* antiperovskite SnCa3O, H_O center, 1 in 7: PBE substitution energy E_sub 5.86 eV